Mg3ZnO4 (space group Cm, monoclinic), (10-1) face, terminated by MgZnO2 over Mg2O2, from the bulk band edges by DFT (r2SCAN) -> ionization potential (IP) 6.24 eV
Ba2AlSbO6 (space group Fm-3m, cubic), (100) face, terminated by AlSbO4 over Ba2O2, from the bulk band edges by DFT (r2SCAN) -> ionization potential (IP) 6.64 eV